Simulation summary

coherently strained Ru film on fcc-Co(111) by DFT (PBEsol) (remark: the same calculation in r2SCAN+rVV10 missed its lab check on wetting) -> per-atom energy of deposited monolayer 1 relative to the unstrained bulk metal (negative if the film wets the substrate) 0.65 eV, layer 2 addition energy per atom, relative to the equilibrium bulk metal 0.69 eV, layer 3 addition energy per atom, relative to the equilibrium bulk metal 0.73 eV, excess surface energy of the monolayer-covered substrate over the bare substrate, bulk-metal reference 2.00 J m⁻², Eb(1 ML) = (E_slab + N E_atom − EML/slab)/N 7.12 eV, energy per atom to bury the first monolayer beneath the top substrate layer 0.17 eV
pseudomorphic Pd on Nb(110) by rev-vdW-DF2 (remark: the same calculation in r2SCAN+rVV10 missed its lab check on wetting) -> per-atom energy of deposited monolayer 1 relative to the unstrained bulk metal (negative if the film wets the substrate) -0.94 eV, layer 2 addition energy per atom, relative to the equilibrium bulk metal 0.27 eV, layer 3 addition energy per atom, relative to the equilibrium bulk metal 0.16 eV, excess surface energy of the monolayer-covered substrate over the bare substrate, bulk-metal reference -1.96 J m⁻², Eb(1 ML) = (E_slab + N E_atom − EML/slab)/N 4.96 eV, energy per atom to bury the first monolayer beneath the top substrate layer 0.73 eV
pseudomorphic Zn on Ta(110) by r2SCAN+rVV10 (remark: this method missed its lab check on wetting) -> per-atom energy of deposited monolayer 1 relative to the unstrained bulk metal (negative if the film wets the substrate) -0.55 eV, layer 2 addition energy per atom, relative to the equilibrium bulk metal 0.04 eV, layer 3 addition energy per atom, relative to the equilibrium bulk metal 0.06 eV, excess surface energy of the monolayer-covered substrate over the bare substrate, bulk-metal reference -1.16 J m⁻², Eb(1 ML) = (E_slab + N E_atom − EML/slab)/N 2.24 eV, energy per atom to bury the first monolayer beneath the top substrate layer 1.13 eV
pseudomorphic Mo on V(110) by rev-vdW-DF2 (remark: the same calculation in r2SCAN+rVV10 missed its lab check on wetting) -> per-atom energy of deposited monolayer 1 relative to the unstrained bulk metal (negative if the film wets the substrate) -0.05 eV, layer 2 addition energy per atom, relative to the equilibrium bulk metal 0.28 eV, layer 3 addition energy per atom, relative to the equilibrium bulk metal 0.18 eV, excess surface energy of the monolayer-covered substrate over the bare substrate, bulk-metal reference -0.12 J m⁻², Eb(1 ML) = (E_slab + N E_atom − EML/slab)/N 6.81 eV, energy per atom to bury the first monolayer beneath the top substrate layer 0.08 eV
pseudomorphic hafnium on magnesium (0001) by RPBE (remark: the same calculation in r2SCAN+rVV10 missed its lab check on wetting) -> per-atom energy of deposited monolayer 1 relative to the unstrained bulk metal (negative if the film wets the substrate) 0.92 eV, layer 2 addition energy per atom, relative to the equilibrium bulk metal -0.28 eV, layer 3 addition energy per atom, relative to the equilibrium bulk metal 0.10 eV, excess surface energy of the monolayer-covered substrate over the bare substrate, bulk-metal reference 1.64 J m⁻², Eb(1 ML) = (E_slab + N E_atom − EML/slab)/N 4.97 eV, energy per atom to bury the first monolayer beneath the top substrate layer -0.48 eV
pseudomorphic Pd on Au(111) by rev-vdW-DF2 (remark: the same calculation in r2SCAN+rVV10 missed its lab check on wetting) -> per-atom energy of deposited monolayer 1 relative to the unstrained bulk metal (negative if the film wets the substrate) 0.25 eV, layer 2 addition energy per atom, relative to the equilibrium bulk metal 0.13 eV, layer 3 addition energy per atom, relative to the equilibrium bulk metal 0.04 eV, excess surface energy of the monolayer-covered substrate over the bare substrate, bulk-metal reference 0.54 J m⁻², Eb(1 ML) = (E_slab + N E_atom − EML/slab)/N 3.77 eV, energy per atom to bury the first monolayer beneath the top substrate layer -0.39 eV
pseudomorphic zinc on gold (100) by RPBE (remark: the same calculation in r2SCAN+rVV10 missed its lab check on wetting) -> per-atom energy of deposited monolayer 1 relative to the unstrained bulk metal (negative if the film wets the substrate) -0.09 eV, layer 2 addition energy per atom, relative to the equilibrium bulk metal -0.04 eV, layer 3 addition energy per atom, relative to the equilibrium bulk metal 0.02 eV, excess surface energy of the monolayer-covered substrate over the bare substrate, bulk-metal reference -0.17 J m⁻², Eb(1 ML) = (E_slab + N E_atom − EML/slab)/N 0.83 eV, energy per atom to bury the first monolayer beneath the top substrate layer -0.49 eV
pseudomorphic tungsten on gold (110) by r2SCAN+rVV10 (remark: this method missed its lab check on wetting) -> per-atom energy of deposited monolayer 1 relative to the unstrained bulk metal (negative if the film wets the substrate) 2.94 eV, layer 2 addition energy per atom, relative to the equilibrium bulk metal 0.04 eV, layer 3 addition energy per atom, relative to the equilibrium bulk metal 0.00 eV, excess surface energy of the monolayer-covered substrate over the bare substrate, bulk-metal reference 3.97 J m⁻², Eb(1 ML) = (E_slab + N E_atom − EML/slab)/N 5.41 eV, energy per atom to bury the first monolayer beneath the top substrate layer -1.13 eV
pseudomorphic V overlayer on bare TiN(111)-Ti by r2SCAN+rVV10 (remark: this method missed its lab check on wetting; the slab's magnetism may be an artefact) -> per-atom energy of deposited monolayer 1 relative to the unstrained bulk metal (negative if the film wets the substrate) 0.22 eV, layer 2 addition energy per atom, relative to the equilibrium bulk metal 0.15 eV, layer 3 addition energy per atom, relative to the equilibrium bulk metal 0.30 eV, excess surface energy of the monolayer-covered substrate over the bare substrate, bulk-metal reference 0.46 J m⁻², Eb(1 ML) = (E_slab + N E_atom − EML/slab)/N 4.69 eV
pseudomorphic nickel on copper (110) by DFT (PBEsol) (remark: the same calculation in r2SCAN+rVV10 missed its lab check on wetting) -> per-atom energy of deposited monolayer 1 relative to the unstrained bulk metal (negative if the film wets the substrate) 0.50 eV, layer 2 addition energy per atom, relative to the equilibrium bulk metal -0.02 eV, layer 3 addition energy per atom, relative to the equilibrium bulk metal 0.04 eV, excess surface energy of the monolayer-covered substrate over the bare substrate, bulk-metal reference 0.89 J m⁻², Eb(1 ML) = (E_slab + N E_atom − EML/slab)/N 4.96 eV, energy per atom to bury the first monolayer beneath the top substrate layer -0.36 eV
pseudomorphic Mg on bare TiC(100) by rev-vdW-DF2 (remark: the same calculation in r2SCAN+rVV10 missed its lab check on wetting) -> per-atom energy of deposited monolayer 1 relative to the unstrained bulk metal (negative if the film wets the substrate) -0.50 eV, layer 2 addition energy per atom, relative to the equilibrium bulk metal 0.06 eV, layer 3 addition energy per atom, relative to the equilibrium bulk metal 0.04 eV, excess surface energy of the monolayer-covered substrate over the bare substrate, bulk-metal reference -0.85 J m⁻², Eb(1 ML) = (E_slab + N E_atom − EML/slab)/N 1.87 eV
pseudomorphic vanadium on zinc (0001) by RPBE (remark: the same calculation in r2SCAN+rVV10 missed its lab check on wetting) -> per-atom energy of deposited monolayer 1 relative to the unstrained bulk metal (negative if the film wets the substrate) 1.15 eV, layer 2 addition energy per atom, relative to the equilibrium bulk metal -0.08 eV, layer 3 addition energy per atom, relative to the equilibrium bulk metal 0.11 eV, excess surface energy of the monolayer-covered substrate over the bare substrate, bulk-metal reference 2.97 J m⁻², Eb(1 ML) = (E_slab + N E_atom − EML/slab)/N 3.68 eV, energy per atom to bury the first monolayer beneath the top substrate layer -0.59 eV
pseudomorphic Co on Al(111) by rev-vdW-DF2 (remark: the same calculation in r2SCAN+rVV10 missed its lab check on wetting) -> per-atom energy of deposited monolayer 1 relative to the unstrained bulk metal (negative if the film wets the substrate) 0.66 eV, layer 2 addition energy per atom, relative to the equilibrium bulk metal 0.30 eV, layer 3 addition energy per atom, relative to the equilibrium bulk metal 0.39 eV, excess surface energy of the monolayer-covered substrate over the bare substrate, bulk-metal reference 1.48 J m⁻², Eb(1 ML) = (E_slab + N E_atom − EML/slab)/N 4.51 eV, energy per atom to bury the first monolayer beneath the top substrate layer -1.12 eV
pseudomorphic tungsten on silver (110) by r2SCAN+rVV10 (remark: this method missed its lab check on wetting) -> per-atom energy of deposited monolayer 1 relative to the unstrained bulk metal (negative if the film wets the substrate) 3.89 eV, layer 2 addition energy per atom, relative to the equilibrium bulk metal -0.45 eV, layer 3 addition energy per atom, relative to the equilibrium bulk metal 0.10 eV, excess surface energy of the monolayer-covered substrate over the bare substrate, bulk-metal reference 5.30 J m⁻², Eb(1 ML) = (E_slab + N E_atom − EML/slab)/N 4.46 eV, energy per atom to bury the first monolayer beneath the top substrate layer -0.95 eV
pseudomorphic osmium on palladium (100) by rev-vdW-DF2 (remark: the same calculation in r2SCAN+rVV10 missed its lab check on wetting) -> per-atom energy of deposited monolayer 1 relative to the unstrained bulk metal (negative if the film wets the substrate) 1.49 eV, layer 2 addition energy per atom, relative to the equilibrium bulk metal -0.26 eV, layer 3 addition energy per atom, relative to the equilibrium bulk metal 0.42 eV, excess surface energy of the monolayer-covered substrate over the bare substrate, bulk-metal reference 3.11 J m⁻², Eb(1 ML) = (E_slab + N E_atom − EML/slab)/N 7.22 eV, energy per atom to bury the first monolayer beneath the top substrate layer -1.00 eV
pseudomorphic Al on Au(110) by DFT (PBEsol) (remark: the same calculation in r2SCAN+rVV10 missed its lab check on wetting; includes a change of the substrate itself; a form with a torn or sheared substrate is lower) -> per-atom energy of deposited monolayer 1 relative to the unstrained bulk metal (negative if the film wets the substrate) -0.81 eV, layer 2 addition energy per atom, relative to the equilibrium bulk metal 0.12 eV, excess surface energy of the monolayer-covered substrate over the bare substrate, bulk-metal reference -1.11 J m⁻², Eb(1 ML) = (E_slab + N E_atom − EML/slab)/N 4.62 eV, energy per atom to bury the first monolayer beneath the top substrate layer -0.15 eV
pseudomorphic Mg on Nb(100) by rev-vdW-DF2 (remark: the same calculation in r2SCAN+rVV10 missed its lab check on wetting) -> per-atom energy of deposited monolayer 1 relative to the unstrained bulk metal (negative if the film wets the substrate) -0.77 eV, layer 2 addition energy per atom, relative to the equilibrium bulk metal 0.03 eV, layer 3 addition energy per atom, relative to the equilibrium bulk metal 0.00 eV, excess surface energy of the monolayer-covered substrate over the bare substrate, bulk-metal reference -1.14 J m⁻², Eb(1 ML) = (E_slab + N E_atom − EML/slab)/N 2.14 eV, energy per atom to bury the first monolayer beneath the top substrate layer 2.26 eV
pseudomorphic silver on niobium (110) by DFT (PBEsol) (remark: the same calculation in r2SCAN+rVV10 missed its lab check on wetting) -> per-atom energy of deposited monolayer 1 relative to the unstrained bulk metal (negative if the film wets the substrate) -0.38 eV, layer 2 addition energy per atom, relative to the equilibrium bulk metal -0.06 eV, layer 3 addition energy per atom, relative to the equilibrium bulk metal 0.06 eV, excess surface energy of the monolayer-covered substrate over the bare substrate, bulk-metal reference -0.80 J m⁻², Eb(1 ML) = (E_slab + N E_atom − EML/slab)/N 3.46 eV, energy per atom to bury the first monolayer beneath the top substrate layer 1.12 eV
epitaxial Re film lattice-matched in plane to single-layer WS2 by rev-vdW-DF2 (remark: the same calculation in r2SCAN+rVV10 missed its lab check on wetting) -> per-atom energy of deposited monolayer 1 relative to the unstrained bulk metal (negative if the film wets the substrate) 3.84 eV, layer 2 addition energy per atom, relative to the equilibrium bulk metal -0.50 eV, layer 3 addition energy per atom, relative to the equilibrium bulk metal 0.92 eV, excess surface energy of the monolayer-covered substrate over the bare substrate, bulk-metal reference 7.06 J m⁻², Eb(1 ML) = (E_slab + N E_atom − EML/slab)/N 4.24 eV
pseudomorphic gold on platinum (110) by RPBE (remark: the same calculation in r2SCAN+rVV10 missed its lab check on wetting) -> per-atom energy of deposited monolayer 1 relative to the unstrained bulk metal (negative if the film wets the substrate) -0.46 eV, layer 2 addition energy per atom, relative to the equilibrium bulk metal -0.03 eV, layer 3 addition energy per atom, relative to the equilibrium bulk metal -0.04 eV, excess surface energy of the monolayer-covered substrate over the bare substrate, bulk-metal reference -0.65 J m⁻², Eb(1 ML) = (E_slab + N E_atom − EML/slab)/N 2.92 eV, energy per atom to bury the first monolayer beneath the top substrate layer 0.64 eV
pseudomorphic Ni on fcc Co(111) by RPBE (remark: the same calculation in r2SCAN+rVV10 missed its lab check on wetting) -> per-atom energy of deposited monolayer 1 relative to the unstrained bulk metal (negative if the film wets the substrate) -0.12 eV, layer 2 addition energy per atom, relative to the equilibrium bulk metal 0.03 eV, layer 3 addition energy per atom, relative to the equilibrium bulk metal 0.01 eV, excess surface energy of the monolayer-covered substrate over the bare substrate, bulk-metal reference -0.34 J m⁻², Eb(1 ML) = (E_slab + N E_atom − EML/slab)/N 4.25 eV, energy per atom to bury the first monolayer beneath the top substrate layer 0.17 eV
pseudomorphic iridium on zirconium (0001) by DFT (PBEsol) (remark: the same calculation in r2SCAN+rVV10 missed its lab check on wetting) -> per-atom energy of deposited monolayer 1 relative to the unstrained bulk metal (negative if the film wets the substrate) -0.10 eV, layer 2 addition energy per atom, relative to the equilibrium bulk metal 1.84 eV, layer 3 addition energy per atom, relative to the equilibrium bulk metal 0.75 eV, excess surface energy of the monolayer-covered substrate over the bare substrate, bulk-metal reference -0.18 J m⁻², Eb(1 ML) = (E_slab + N E_atom − EML/slab)/N 8.48 eV, energy per atom to bury the first monolayer beneath the top substrate layer -0.55 eV
pseudomorphic Cu on V(110) by DFT (PBEsol) (remark: the same calculation in r2SCAN+rVV10 missed its lab check on wetting) -> per-atom energy of deposited monolayer 1 relative to the unstrained bulk metal (negative if the film wets the substrate) -0.24 eV, layer 2 addition energy per atom, relative to the equilibrium bulk metal -0.01 eV, layer 3 addition energy per atom, relative to the equilibrium bulk metal 0.10 eV, excess surface energy of the monolayer-covered substrate over the bare substrate, bulk-metal reference -0.62 J m⁻², Eb(1 ML) = (E_slab + N E_atom − EML/slab)/N 4.31 eV, energy per atom to bury the first monolayer beneath the top substrate layer 0.76 eV
pseudomorphic Hf on bare MgO(100) by rev-vdW-DF2 (remark: the same calculation in r2SCAN+rVV10 missed its lab check on wetting) -> per-atom energy of deposited monolayer 1 relative to the unstrained bulk metal (negative if the film wets the substrate) 1.50 eV, layer 2 addition energy per atom, relative to the equilibrium bulk metal -0.29 eV, layer 3 addition energy per atom, relative to the equilibrium bulk metal 0.12 eV, excess surface energy of the monolayer-covered substrate over the bare substrate, bulk-metal reference 2.72 J m⁻², Eb(1 ML) = (E_slab + N E_atom − EML/slab)/N 4.98 eV